Calculations on the vacancy–H complex (v_Ga–H_i) in wurtzite GaN in P6_3mc (charge 0, spin 1, about Cs symmetry, nucleus: Ga with 4 N at 1.88 to 1.99 Å, 3.29 Å from the atom with the most spin, mean of 2 alike) with hybrid DFT (HSE06) (remark: the isotropic part lacks core polarization) yield a gallium-69 hyperfine parameter along the principal axis of weakest coupling of -8.70 MHz, a middle principal value of A(⁶⁹Ga) by magnitude of -9.12 MHz and a ⁶⁹Ga A-tensor eigenvalue of largest magnitude of -9.62 MHz.